According to PBEsol, CdGd3O (space group R-3m) has a transverse speed of sound in a polycrystal of 2.283 km/s and an elastic Debye temperature of 270.4 K.
According to PBEsol, Hf3RhMn2Al3 (space group P-62m) has a transverse speed of sound in a polycrystal of 2.210 km/s and an elastic Debye temperature of 293.5 K.
According to r2SCAN, AlB2-type manganese diboride (remark: not the ground state) has a transverse speed of sound in a polycrystal of 4.488 km/s and an elastic Debye temperature of 739.5 K. When MnB2 (P6/mmm) is measured, the Debye temperature is 632 K (calorimetric, low-temperature specific heat).
According to SevenNet-l3i5 (machine-learned potential), ZrPt6Ag (space group Cmmm) (Cmmm-ordered) has a transverse speed of sound in a polycrystal of 1.841 km/s and an elastic Debye temperature of 243.5 K.
At the PBEsol level, HfCo7 (space group P-6m2) shows a transverse speed of sound in a polycrystal of 2.593 km/s and an elastic Debye temperature of 385.2 K.
At the PBEsol level, Sc2Se2Te (space group Immm) shows a transverse speed of sound in a polycrystal of 2.492 km/s and an elastic Debye temperature of 278.0 K.
At the PET-OMat-S (machine-learned potential) level, Hf3TaSiGe (space group Aem2) shows a transverse speed of sound in a polycrystal of 2.819 km/s and an elastic Debye temperature of 352.3 K.
According to GFN1-xTB (tight binding), CuAgZnBr4 (space group P1) (P1 configuration, 67% heteroatomic pairs) has a transverse speed of sound in a polycrystal of 1.163 km/s and an elastic Debye temperature of 126.5 K.
According to PBEsol, CrPt2Al (space group P4/mmm) (on the lattice of CrPt2Ga) has a transverse speed of sound in a polycrystal of 2.673 km/s and an elastic Debye temperature of 364.5 K.
At the PBEsol level, Ti3WRu3Co (space group P4mm) shows a transverse speed of sound in a polycrystal of 2.994 km/s and an elastic Debye temperature of 415.6 K.
At the PBEsol level, Zn6SSe2Te3 (space group Pmm2) shows a transverse speed of sound in a polycrystal of 2.210 km/s and an elastic Debye temperature of 253.2 K.
According to r2SCAN, Au2AlFeO4 (space group R-3m) has a transverse speed of sound in a polycrystal of 2.550 km/s and an elastic Debye temperature of 375.4 K.
According to PBEsol, manganese metagermanate (space group R32) (remark: not the ground state) has a transverse speed of sound in a polycrystal of 3.377 km/s and an elastic Debye temperature of 518.9 K. Experimentally, MnGeO3 (ilmenite structure, R-3) has a transverse speed of sound of 3.61 km/s (polycrystal). Experimentally, MnGeO3 (orthopyroxene (enstatite type), Pbca) has a Debye temperature of 230 K (calorimetric, from heat capacity between 15.6 and 29 K).
At the r2SCAN level, Ga2AlP3 (space group C222) shows a transverse speed of sound in a polycrystal of 3.970 km/s and an elastic Debye temperature of 480.3 K.
According to r2SCAN, TaRh2 (space group Immm) has a transverse speed of sound in a polycrystal of 2.267 km/s and an elastic Debye temperature of 307.8 K.
At the r2SCAN level, LaCr2SiGeC (space group P4mm) shows a transverse speed of sound in a polycrystal of 3.869 km/s and an elastic Debye temperature of 511.7 K.